DFT results

At the DD-r2SCAN level, the (F_O + N_O) complex in m-HfO₂ (energetically preferred configuration in each charge state) (remark: the pair may not be bound; its two charges lie on unlike sites or axes; not checked against measurements) shows a trap level Et − Ev (+3/0) of 1.90 eV, a pressure coefficient of the (+3/0) transition level relative to the valence band maximum of -1 meV/GPa and a ∂(E_CBM − ε(+3/0))/∂P of 9 meV/GPa.